Calculated properties

With rSCAN, we obtain for monoclinic CaAsH (P2$_1$/m, no. 11) a mean electron effective mass of 0.40 electron masses. With MS2, we obtain for monoclinic PbLi$_2$GeTe$_3$Se (Cm, no. 8) (remark: doubtful) a hole mass (harmonic mean over directions) of 0.551 m_e. With PET-OMAD-S (machine-learned potential), we obtain for Ca2PtZn (Amm2) a bulk modulus of 48 GPa. Calculations on RbCd2BO3Cl2 (R32) with r2SCAN+D3(BJ) yield a formation energy of -1.87 eV per atom. Calculations on tetragonal CdAs$_2$ (I4$_1$22, no. 98) (ε_[110] = -2.25%, uniaxial) with DFT-LDA yield a volume of 23.6 Å³ per atom. Calculations on BaSrNb2O6 (Fm-3m) (at 7.5 GPa) with r2SCAN meta-GGA yield a volume of 13.0 Å³ per atom. Calculations on rhombohedral AlYSc$_2$O$_6$ (R$\bar{3}$, no. 148) with WC yield a volume of 11.7 Å³ per atom. With DFT-LDA, we obtain for tetragonal BiNbTi$_2$ (P4/mmm, no. 123) a formation energy of -0.21 eV per atom. With SOGGA11, we obtain for cubic Pb$_6$SiO$_8$ (F$\bar{4}$3m, no. 216) (remark: doubtful: it includes the strain energy of another functional's geometry) a formation energy of -1.17 eV per atom. With DFT (PBEsol), we obtain for orthorhombic Be$_2$CaBa$_3$N$_4$ (Amm2, no. 38) a hole mass (harmonic mean over directions) of 0.703 m_e and a highest zone-centre vibration of the computed cell of 1222 cm⁻¹. Calculations on tetragonal Pb$_3$BaO$_4$ (I4mm, no. 107) (+1.5% strain along [100], no Poisson relaxation) with SevenNet-0 (machine-learned potential) yield an energy relative to the unstrained cell of 1.485 meV/atom and a uniaxial stress, positive in tension of 1.481 GPa. With DFT (PBEsol), we obtain for EuSi2 (I4/mmm) a formation energy of -0.14 eV per atom. With MS-PBEl, we obtain for rhombohedral Ga$_4$InAs$_2$Sb$_3$ (R3m, no. 160) (ε_[0001] = -0.75%, uniaxial) a density of states within about 0.2 eV of the Fermi level of 0.031 states/eV per atom. With r2SCAN meta-GGA, we obtain for tetragonal TaSiSb (P4/nmm, no. 129) a resistivity at 300 K of 28.9 μΩ cm. Calculations on monoclinic HgZnCd$_2$Be$_2$S$_6$ (Cm, no. 8) ([100], [010] shear strain component = +1.5%) with DD-r2SCANH yield a calculated smallest direct gap of 2.803 eV. Calculations on hexagonal TiHf$_2$N (P6$_3$/mmc, no. 194) with MACE-MPA-0 (machine-learned potential) yield a volume of 16.3 Å³ per atom. With DFT-LDA, we obtain for orthorhombic LaAgMgCa (Imm2, no. 44) (remark: doubtful: it includes the strain energy of another functional's geometry) an energy of mixing from CaMg2La and CaAg2La in the Fm-3m structure of 39.66 meV/atom. Calculations on orthorhombic PdBa$_2$O$_4$ (Cmmm, no. 65) with r2SCAN meta-GGA yield a hole mass (harmonic mean over directions) of 1.183 m_e. With DFT (PBEsol), we obtain for orthorhombic Ga$_3$AlZn$_4$Sc$_2$ (C222, no. 21) (at the lattice parameters of Y$_2$Zn$_4$AlGa$_3$) a lowest optical phonon at the zone centre (negative if imaginary) of 21.28 cm⁻¹. Calculations on Cr7Ir (I4/mmm) with DFT (PBEsol) (remark: doubtful) yield a volume of 11.6 Å³ per atom. With PET-OMAD-S (machine-learned potential), we obtain for rhombohedral NbZrHfN$_2$ (R3m, no. 160) an elastic constant C44 of 97.82 GPa, a Poisson's ratio (Hill average) of 0.293, a longitudinal speed of sound in a polycrystal of 5.965 km/s, a transverse speed of sound in a polycrystal of 3.227 km/s and an elastic Debye temperature of 452.9 K. With HSE06 hybrid DFT, we obtain for orthorhombic Sn$_2$Ge$_4$SiC (Fmm2, no. 42) a bulk modulus of 81 GPa. With DFT (PBEsol), we obtain for cubic WO$_2$ (Fm$\bar{3}$m, no. 225) a density of states within about 0.2 eV of the Fermi level of 1.419 states/eV per atom, a mean Fermi velocity of 2.094 10⁵ m/s, a shear modulus (Hill average) of 45.57 GPa, a Young's modulus (Hill average) of 130.7 GPa, an elastic constant C11 of 351.4 GPa and an elastic constant C12 of 316.1 GPa. With HSE06 hybrid DFT, we obtain for orthorhombic RhIr$_2$ScB$_2$ (Cmmm, no. 65) a density of states within about 0.2 eV of the Fermi level of 0.236 states/eV per atom.